## Hf<sub>4</sub>BSe<sub>5</sub> [C2/m, No. 12]
DFT-r2SCAN results
interband ε2 (3 eV): 7.0
interband ε2 (5 eV): 6.7